Computed values

formula; case; theory; remark; l = 0 component of the spin population in the atom's PAW augmentation sphere [electrons]; n_p↑ − n_p↓ within the atomic PAW sphere [electrons]
amorphous form of InGaZnO4; "O atom (neighbours Ga at 1.95 Å (which has 4 O), In at 2.12 Å (4 O), In at 2.18 Å (5 O), In at 2.41 Å (4 O); 2.93 Å from the defect) at an O vacancy (charge +1; the missing O was bonded to 2 In and 1 Ga; nearest metals In at 2.1 Å, In at 2.2 Å, Ga at 3.0 Å, In at 3.2 Å and Ga at 3.5 Å)"; r²SCAN; "a learned potential made the glass; it may ionize in a larger cell; this form is never the stable one in HSE06"; 0.015; 0.068
a-Ga-Zn-O (cation ratio Ga:Zn = 1:1); "O atom (neighbours Zn at 1.91 Å (which has 2 O), Zn at 2.00 Å (4 O), Zn at 2.03 Å (5 O), Zn at 2.05 Å (4 O); 3.24 Å from the defect) at an O vacancy holding one H (charge 0; as H on metal; the missing O was bonded to 2 Ga and 2 Zn; nearest metals Zn at 1.9 Å, Ga at 2.1 Å, Ga at 2.1 Å, Zn at 2.3 Å and Zn at 3.2 Å)"; LAK on r2SCAN geometries; "a learned potential made the glass; this form is never the stable one in HSE06"; 0.004; 0.064